Simulation summary

compound & symmetry & system & method & result \\
\hline
tetragonal ScTiV$_2$P$_2$ & I4mm & - & r2SCAN & lowest optical phonon at the zone centre (negative if imaginary) 190.9 cm⁻¹ \\
tetragonal Ge$_{13}$C & I$\bar{4}$m2 & (001) in-plane biaxial strain of -1% & r2SCAN & lowest optical phonon at the zone centre (negative if imaginary) 52.17 cm⁻¹ \\
tetragonal LaHfAs & P4/nmm & - & PBEsol & lowest optical phonon at the zone centre (negative if imaginary) 85.72 cm⁻¹; resistivity from phonons at 300 K (in the basal plane) 29.67 μΩ cm; resistivity from phonons at 300 K (along c) 52.81 μΩ cm; electron-phonon coupling constant λ 0.198; electrons' mean free path at 300 K 8.600 nm \\
tetragonal TaPt$_2$ & I4/mmm & - & r2SCAN & lowest optical phonon at the zone centre (negative if imaginary) 108.4 cm⁻¹ \\
trigonal Cd$_2$Al$_2$Se$_5$ & P$\bar{3}$m1 & - & HSE06+D3 & lowest optical phonon at the zone centre (negative if imaginary) 31.31 cm⁻¹ \\
orthorhombic SrCaO$_2$ & Pnma & - & r2SCAN+D3(BJ)-ATM & lowest optical phonon at the zone centre (negative if imaginary) 23.27 cm⁻¹; mean electronic relative permittivity 3.537; long-wavelength refractive index (mean over directions) 1.881 \\
L21 TiCu$_2$Al & - & (001) in-plane biaxial strain of +1.6% & r2SCAN & lowest optical phonon at the zone centre (negative if imaginary) 139.9 cm⁻¹ \\
Cs2RbTlCl4 & I4/mmm & -2% uniaxial strain along [001] & PBEsol & lowest optical phonon at the zone centre (negative if imaginary) -56.44 cm⁻¹ \\
In3AlPAs3 & Pmm2 & at 4 GPa & LDA & lowest optical phonon at the zone centre (negative if imaginary) 37.30 cm⁻¹ \\
γ-TiCu & P4/nmm & (110) in-plane biaxial strain of -3% & HSE06 & lowest optical phonon at the zone centre (negative if imaginary) 175.4 cm⁻¹ \\
Cu3Au-type Ni$_3$Sn & - & (001) in-plane biaxial strain of +3% & HSE12 & lowest optical phonon at the zone centre (negative if imaginary) 121.4 cm⁻¹ \\
rhombohedral PdPt$_2$Bi$_2$ & R$\bar{3}$m & - & r2SCAN & lowest optical phonon at the zone centre (negative if imaginary) 75.42 cm⁻¹ \\